Crystal; System; Theory; Remark; Result
Er-doped antipolar orthorhombic Pbca HfO2 with 18.8% Er on the cation sites and 4.69% charge-compensating O vacancies on the O sites; cell and ions relaxed to zero stress, single Hf26Er6O61 SQS cell; r2SCAN+rVV10; a more distorted form of the stress-free antipolar phase is lower; "effective coordination number of Er 6.6; mean bond length of Er 2.273 Å; effective coordination number of Hf 6.5; mean bond length of Hf 2.123 Å; effective coordination number of O 3.4; mean bond length of O 2.142 Å"
polar orthorhombic (Pca21) HfO2 with Er on 12.5% of the cation sites and compensating vacancies on 3.12% of the O sites; cell and ions relaxed to zero stress, single Hf28Er4O62 SQS cell; r2SCAN+rVV10; -; "effective coordination number of Er 6.8; mean bond length of Er 2.277 Å; effective coordination number of Hf 6.5; mean bond length of Hf 2.124 Å; effective coordination number of O 3.4; mean bond length of O 2.136 Å"
charge-compensated Er-doped tetragonal ZrO2 (P42/nmc) with Er on 6.25% of cation sites and vacancies on 1.56% of O sites; lattice-matched to the polar phase's (111) plane under 0% biaxial strain, own minimum-energy orientation, cation disorder from a single Zr30Er2O63 SQS; r2SCAN+rVV10; -; "effective coordination number of Er 7.7; mean bond length of Er 2.309 Å; effective coordination number of Zr 6.7; mean bond length of Zr 2.156 Å; effective coordination number of O 3.4; mean bond length of O 2.164 Å"
erbium-doped HfO2, monoclinic P21/c polymorph, 6.25% cation-site substitution, 1.56% of O sites vacant as compensation; lattice-matched to the polar phase's (001) plane under 0% biaxial strain, own minimum-energy orientation, cation disorder from a single Hf30Er2O63 SQS; r2SCAN+rVV10; -; "effective coordination number of Er 6.8; mean bond length of Er 2.252 Å; effective coordination number of Hf 6.6; mean bond length of Hf 2.121 Å; effective coordination number of O 3.4; mean bond length of O 2.127 Å"